First-principles data

## SeO2 (space group P42/mbc)
rev-vdW-DF2 results
calculated direct band gap: 3.622 eV

## tetragonal Na2CaSiSe4 (space group No. 121)
DFT-r2SCAN results
calculated direct band gap: 2.877 eV

## triclinic C5H4As2O3Se2 (space group No. 2), at 2 GPa
evGW0@PBEsol results
calculated direct band gap: 2.866 eV

## monoclinic dipotassium pentaselenide (space group No. 12)
PBE0 results
calculated direct band gap: 2.523 eV

## monoclinic CsY5S8 (space group No. 12)
DFT-r2SCAN results
calculated direct band gap: 2.743 eV

## MgAl2SnO6 (space group P-3m1)
SCAN0 results
calculated direct band gap: 2.680 eV
median photon energy of the optical transitions: 13.54 eV

## orthorhombic sulfuryl dichloride (space group No. 43)
vdW-DF2 results
calculated direct band gap: 2.563 eV

## β-UCdO4, +1.6% uniaxial strain along [001]
HISS results
calculated direct band gap: 4.747 eV